Computed values

According to LDA, La12Y3Sc [P4/mmm] has a density of states within about 0.4 eV of the Fermi level of 1.449 states/eV per atom.